Simulation summary

compound & space group & system & method & remark & result & lab value \\
\hline
Ra₂ZnTeO₆ & No. 225 & neutral Li interstitial (Liᵢ), 30-atom simulation cell & DFT-PBEsol & - & calculated occupied-unoccupied gap 0.000 eV & - \\
SrMgIrO₆ & No. 149 & neutral O-site vacancy (VO), 27-atom supercell, elemental reference states & DFT-PBEsol & - & formation energy 0.9 eV & - \\
Ti₃CrN₄ & No. 166 & (112̄0) facet, film thickness 5.9 Å & hybrid DFT (HSE06) & - & density of states N(E) averaged over approximately E_F ± 0.2 eV 0.191 states/eV per atom; degree of spin polarisation around E_F -24.99 % & - \\
MgCd₂Cl₆ & - & neutral Cl-site vacancy (VCl) (next to 3 Cd) in a sheet, 27-atom supercell, elemental reference states & r2SCAN+D4 & doubtful: it includes the strain energy of another functional's geometry & formation energy 3.8 eV & - \\
Ba₂N & No. 166 & (112̄0) facet, film thickness 3.9 Å & DFT (r2SCAN) & - & work function φ 1.7 eV & - \\
HfZr₅Ru₄ & No. 123 & - & PET-OMAD-S (machine-learned potential) & - & single-crystal elastic constant C44 57.23 GPa; Poisson's ratio (Hill) 0.310 & - \\
AgPb₂ClBr₄ & No. 12 & (100) facet, film thickness 5.9 Å & HSE12 & - & VBM depth below vacuum 6.7 eV & - \\
Fe₃GeTe₂ & No. 194 & - & rVV10 & - & unit cell dimension a 4.071 Å; c lattice constant 16.64 Å & a = 3.991 Å (hexagonal) \\
Ga₃PAs₂ & No. 9 & (010) facet, film thickness 5.9 Å & hybrid DFT (HSE06) & - & E_vac − E_CBM 4.6 eV & - \\
Ca2CuO3 & Immm & La substituting for Ca, 1 in 10 & vdW-DF-C09 & - & density of states N(E) averaged over approximately E_F ± 0.4 eV 0.172 states/eV per atom & - \\
Ir3PtAl4 & P4/mmm & (110) surface, 4.1 Å film & DFT-PBEsol & - & density of states N(E) averaged over approximately E_F ± 0.2 eV 0.666 states/eV per atom & - \\
MgRh₃Zn₂O₈ & No. 166 & neutral Rh-site vacancy (VRh), 28-atom simulation cell & DFT (r2SCAN) & - & mean outward displacement of first-shell atoms from the defect site 0.151 Å; maximum change in position of a host atom 0.189 Å & - \\
Ca₂RhN₂ & No. 139 & (001) facet, film thickness 18.4 Å & hybrid DFT (HSE06) & - & calculated E_gap 0.0 eV & - \\
BaCo2S3 & Cmcm & I substituting for S (4-fold site), 1 in 12 & DFT (r2SCAN) & - & substitution energy E_sub 1.6 eV & - \\
Ba₂SrZn & No. 99 & - & MACE-MPA-0 (machine-learned potential) & - & lowest zone-centre optic mode frequency (negative when imaginary) 40.00 1/cm & - \\
Gd2Ni12As7 & P-6 & Y substituting for Gd (15-fold site), 1 in 4 & DFT-PBEsol & - & unit cell dimension a 9.240 Å; c lattice constant 3.795 Å; mean dopant-site bond length (CN = 15) 3.027 Å; atomic volume change ΔΩ/Ω_0 -0.109 % & - \\
Ti₄PtZn & No. 123 & (110) facet, film thickness 8.8 Å & hybrid DFT (HSE06) & - & density of states N(E) averaged over approximately E_F ± 0.2 eV 0.562 states/eV per atom & - \\
CaLa₃Se₄ & No. 65 & neutral La-site vacancy (VLa) (site 2 of 2), 32-atom simulation cell & hybrid DFT (HSE06) & - & density of states N(E) averaged over approximately E_F ± 0.4 eV 0.372 states/eV per atom & - \\
Hf5SSe8Te & Cm & - & r2SCAN+rVV10 & - & E_form -1.5 eV/atom & - \\
HfTiIr4Zn2 & P4/mmm & - & DFT (r2SCAN) & doubtful & density of states N(E) averaged over approximately E_F ± 0.4 eV 0.180 states/eV per atom & - \\
KAs2 & C2/m & (010) surface, 10.9 Å film & DFT (r2SCAN) & - & VBM depth below vacuum 3.4 eV & - \\
Mn₂GeBr₆ & No. 12 & - & HISS & - & calculated E_gap 4.0 eV & - \\
AgZn₇Ga₄ & No. 164 & neutral Ag-site vacancy (VAg), 48-atom supercell, elemental reference states & PET-OMat-S (machine-learned potential) & doubtful: it relaxed to a cell whose proportions differ from the given one's by over 8% & formation energy 0.8 eV & - \\
ScCoH₃ & No. 63 & - & PET-OMat-S (machine-learned potential) & without LO-TO splitting & ω_max(Γ) 1669 1/cm & - \\
VAgGa & No. 129 & Ti dopant on a vanadium site (Ti(V)), sublattice concentration 1/8 & hybrid DFT (HSE06) & - & density of states N(E) averaged over approximately E_F ± 0.4 eV 0.321 states/eV per atom & - \\
SnPtSe4 & - & Al substituting for Sn in a sheet, 16.7% Al & DFT-PBEsol & doubtful & work function φ 5.7 eV & - \\
Cu₄Al₄TeSe₃S₄ & No. 1 & - & r2SCAN-L & doubtful: it includes the strain energy of another functional's geometry & E_form -0.8 eV/atom & - \\
LiFeC₂O₆ & No. 148 & P dopant on an O site (PO), sublattice concentration 1/24 & DFT (r2SCAN) & not the ground state & calculated widest gap in the density of states around E_F 0.753 eV; calculated occupied-unoccupied gap 0.039 eV & - \\
Cu₂SnS₂Se & No. 36 & (110) facet, film thickness 5.8 Å & N12-SX & - & calculated E_gap 1.5 eV & - \\
LaPdCuSn₂ & No. 67 & Co dopant on a Pd site (CoPd), sublattice concentration 1/6 & DFT-PBEsol & - & substitution energy E_sub 1.0 eV & - \\
Ti₃Ge & No. 63 & (010) facet, film thickness 9.1 Å & DFT (r2SCAN) & - & density of states N(E) averaged over approximately E_F ± 0.2 eV 0.962 states/eV per atom & - \\
Ga₂Al₂P₃As & No. 5 & neutral Ga-site vacancy (VGa), 32-atom supercell, elemental reference states & PET-OMat-S (machine-learned potential) & - & formation energy 4.1 eV & - \\